Simulation summary

Ga2SeS [P-6m2, no. 187], -3.6% isotropic strain within the (0001) plane | GLLB-SC (remark: doubtful) | average electron effective mass 0.48 m_0